interstitial-type O defect near the boundary of non-crystalline SiO$_{2}$ on non-crystalline InGaZnO$_{4}$ (1.7 Å into the amorphous InGaZnO4 from interface 2, bonded to 1 O at charge +2, bonded to 1 Ga + 1 In + 1 Zn at charge -2) was studied in HISS (remark: one site in one model; the same calculation in HSE06 missed its lab check), where its (+1/0) charge transition level above the VBM of amorphous InGaZnO$_{4}$ equals 1.42 eV.

Within HISS, an O vacancy with added 2 H near the interface of amorphous Al2O3 on amorphous InGaZnO4 (0.7 Å into the amorphous InGaZnO4 from interface 2) (remark: one site in one model; the glass itself may hold the carrier; the passivant doesn't stay bonded at the defect; an unsure charge correction; its depth differs with its charge; the same calculation in HSE06 missed its lab check) is found to have a (+4/+2) charge transition level above the VBM of amorphous InGaZnO$_{4}$ of 3.38 eV.